Calculated properties

compound  functional  grafting energy (ΔE_graft) [eV per site]
diamond (111) terminated with 2/3 F and 1/3 H under +1% strain  PBEsol  0.687
iodine on the Si(111) surface strained by +1%  PBEsol  -0.539